Computed values

Fe<sub>2</sub>BiAlO<sub>6</sub> (R3) by GGA-PBEsol -> unit cell dimension a 5.198 angstrom, c-axis length 13.86 angstrom
BiSb<sub>3</sub>O<sub>4</sub>Br<sub>4</sub> (I4mm) by PBE+D3(BJ) -> heat of formation -1.23 eV/atom